formula & system & method & remark & result \\
\hline
amorphous Si$_{3}$N$_{4}$ film surface with NH$_{2}$ and NH site densities of 4.3 and 4.3 nm⁻², respectively & reaction N-[C3H7Cl2Si]* + Hf(NMe2)4 → N-Hf(NMe2)3* + [C3H7Cl2Si]NMe2 (Hf(NMe2)4 = tetrakis(dimethylamido)hafnium) at a full inhibitor layer of trichloro(propyl)silane (bound by Si(nPr)Cl3 + H* → SiC3H7Cl2* + HCl; 2.6 per nm²), less one molecule per cell,, 1.16 nm² cell & HSE06-D3(BJ)//r2SCAN+rVV10 & not checked against measurements; its edge-sharing tetrahedra may be unusually reactive; one patch of a glass that a learned potential made; the separated products may be too high; the slab has a lower form & reaction energy from the separated reactants to the separated products 0.02 eV \\
AlMe2Cl adsorbed on GaN(0001), with H on three in four of the top Ga atoms & coverage 0.95 per nm², intact & r2SCAN+rVV10 & the slab has an unscreened polarization field; a bond of the surface opens & deformation energy of the surface 1.03 eV; deformation energy of the adsorbate 1.45 eV; interaction term of the adsorption energy, with adsorbate and surface in their deformed geometries -4.42 eV; dispersion component of the adsorption energy from the nonlocal correlation functional -0.46 eV \\
gas-phase reaction Al(tBu)3 + HF → Al(tBu)2F + isobutane & - & r2SCAN-D4//PBE0-D3(BJ) & - & ΔH_298K for the reaction -229.6 kJ/mol \\
pseudomorphic In0.5Ga0.5P on GaAs(001) & As atom (bonded to 4 Ga at 2.45 to 2.46 Å; 7.7 Å into the GaAs from the interface) in a stack & HSE06 hybrid DFT & one small model of the interface; the alloy is an ordered stand-in & ground-state IAO charge of As -0.08 e \\